{"formula": "In-Zn-O in the amorphous phase (In:Zn at. ratio 1:1)", "case": "Zn atom (bonded to 4 O; 4.00 Å from the defect) at an O vacancy holding one H (charge -1; as H on metal; the missing O was bonded to 4 In; nearest metals In at 1.9 Å, In at 2.1 Å, In at 2.3 Å, In at 2.6 Å and Zn at 3.1 Å)", "xc": "DFT-r2SCAN", "remark": "such values missed their lab check; a learned potential made the glass; it may ionize in a larger cell; metals trap two of the electrons, and in HSE06 such forms are almost never as stable as charge +1", "electric quadrupole interaction constant C_Q(⁶⁷Zn) [MHz]": 25.1, "EFG tensor asymmetry": 0.55}
{"formula": "a-InGaZnO (In:Ga:Zn = 1:3:6)", "case": "Zn atom (bonded to 4 O; to 5 O without the defect; 2.01 Å from the defect) at an O vacancy holding one H (charge -1; as H on metal; the missing O was bonded to 1 Ga and 3 Zn; nearest metals Ga at 1.7 Å, Zn at 2.0 Å, Zn at 2.7 Å, Zn at 3.1 Å and Zn at 3.2 Å)", "xc": "HSE06 on r²SCAN geometries", "remark": "such values missed their lab check; a learned potential made the glass; it may ionize in a larger cell; metals trap two of the electrons, and in HSE06 such forms are almost never as stable as charge +1; the sign means little, as η is near 1", "electric quadrupole interaction constant C_Q(⁶⁷Zn) [MHz]": -32.9}
{"formula": "amorphous InGaZnO4 of low density (5.24 g/cm³)", "case": "Zn atom (bonded to 3 O and 1 H; to 4 O without the defect; 1.73 Å from the defect) at an O vacancy holding one H (charge +1; as H on metal; the missing O was bonded to 2 Ga and 1 Zn; nearest metals Ga at 1.7 Å, Zn at 1.8 Å, Ga at 2.8 Å, Zn at 3.4 Å and Ga at 3.7 Å)", "xc": "DFT-r2SCAN", "remark": "such values missed their lab check; a learned potential made the glass; the structure isn't a minimum in HSE06; includes a lasting rearrangement of the glass", "electric quadrupole interaction constant C_Q(⁶⁷Zn) [MHz]": 29.0, "EFG tensor asymmetry": 0.25}
{"formula": "amorphous In-Ga-Zn oxide (In:Ga:Zn = 1:1:4)", "case": "Zn atom (bonded to 4 O; 2.42 Å from the defect) at an O vacancy holding two H (charge 0; as two H on metals; the missing O was bonded to 1 In and 3 Zn; nearest metals Zn at 1.9 Å, Zn at 2.1 Å, Zn at 2.3 Å, In at 2.6 Å and Zn at 3.1 Å)", "xc": "HSE06 on r²SCAN geometries", "remark": "such values missed their lab check; a learned potential made the glass", "electric quadrupole interaction constant C_Q(⁶⁷Zn) [MHz]": 23.2}
{"formula": "Ga-Zn-O in the amorphous phase (Ga:Zn at. ratio 1:2)", "case": "Zn atom (bonded to 4 O at 1.96 to 2.12 Å), melt-quench model no. 1, without defects", "xc": "r²SCAN with semicore states", "remark": "such values missed their lab check; a learned potential made the glass", "electric quadrupole interaction constant C_Q(⁶⁷Zn) [MHz]": 5.3}
{"formula": "a-InGaZnO (In:Ga:Zn = 1:3:2)", "case": "Zn atom (bonded to 4 O; 2.61 Å from the defect) at interstitial H (charge -1; as a hydroxyl; nearest metals Ga at 2.4 Å, Zn at 2.6 Å, In at 3.0 Å, Ga at 3.1 Å and Zn at 3.3 Å)", "xc": "DFT-r2SCAN", "remark": "such values missed their lab check; a learned potential made the glass; metals trap two of the electrons, and in HSE06 such forms are almost never as stable as charge +1; includes a lasting rearrangement of the glass", "electric quadrupole interaction constant C_Q(⁶⁷Zn) [MHz]": 14.6, "EFG tensor asymmetry": 0.45}
{"formula": "a-InGaZnO (In:Ga:Zn = 2:1:2)", "case": "Zn atom (bonded to 5 O; to 4 O without the defect; 3.09 Å from the defect) at an O vacancy (charge 0; the missing O was bonded to 2 In, 1 Ga and 1 Zn; nearest metals Zn at 1.5 Å, In at 1.9 Å, Ga at 2.5 Å, In at 2.6 Å and Zn at 3.1 Å)", "xc": "HSE06 on r²SCAN geometries", "remark": "such values missed their lab check; a learned potential made the glass", "electric quadrupole interaction constant C_Q(⁶⁷Zn) [MHz]": 17.5}
{"formula": "amorphous In-Ga-Zn oxide (In:Ga:Zn = 4:1:1)", "case": "Zn atom (bonded to 4 O at 1.93 to 2.11 Å), defect-free, quenched sample 4", "xc": "r²SCAN with semicore states", "remark": "such values missed their lab check; a learned potential made the glass", "electric quadrupole interaction constant C_Q(⁶⁷Zn) [MHz]": -21.0}